Simulation summary

According to TASK, H interstitial near the GeO2–Ge(001) interface (within amorphous GeO2, 2.4 Å off interface 1, attached to 1 O in charge state q = +1, to 1 O in charge state q = -1) (remark: one site in one model; shallow levels aren't counted; the H stays a proton, with its electrons on the stack's own atoms) has a stable charge across the gap of Ge of -1 e.